Computed values

Within rev-vdW-DF2//r2SCAN+rVV10, an initially bare α-Al2O3(0001) slab carrying 15.3 adsorbed HCl per nm² (1.37 nm² cell) (remark: a rebuilt layer, which a real surface needn't reach) is found to have a modification-induced vacuum level shift, measured against the potential deep inside the slab of 2.65 eV.
Within HSE06//r2SCAN+rVV10, HF-covered Ge(100), 3.1 molecules/nm² adsorbed on the clean p(2×2) buckled-dimer reconstruction (1.28 nm² cell) (remark: r2SCAN+rVV10 missed its lab check on level shifts) is found to have a modification-induced vacuum level shift, measured against the potential deep inside the slab of 1.10 eV.
AlN(10-10), with one NH2 on each top Al and one H on each top N, after replacing 1.1 NH2 per nm² by Cl (0.93 nm² cell) was studied in HSE06//r2SCAN+rVV10, where its modification-induced vacuum level shift, measured against the potential deep inside the slab equals 0.46 eV.
chlorine-modified amorphous InGaZnO4 (bare starting surface, 1.7 substitutions/nm², each replacing one O with 2 Cl) (1.16 nm² cell) was studied in HSE06//r2SCAN+rVV10 (remark: one patch of a glass that a learned potential made), where its modification-induced vacuum level shift, measured against the potential deep inside the slab equals 0.49 eV.